Calculated properties

According to transition-state theory on r2SCAN+rVV10 with PBEsol's prefactor, a single H adatom on Ru(10-10) (remark: this method missed its lab check on barriers; the slab's magnetism may be an artefact) has a hop frequency per pathway in the easiest direction at 25 °C of 2.8e+10 s⁻¹, a hop frequency per pathway in the easiest direction at 100 °C of 9.5e+10 s⁻¹ and a hop frequency per pathway in the easiest direction at 250 °C of 3.9e+11 s⁻¹.